copper dialuminide (space group I4/mcm), Br_{i}, preferred site, Br with 4 Al and 4 Cu as neighbors, host Al displaced from regular lattice positions; r2SCAN; minimum Br-Al distance 2.44 Å; minimum Br-Cu distance 3.13 Å; distance from Br to the nearest ideal Al lattice site (vacant) 1.81 Å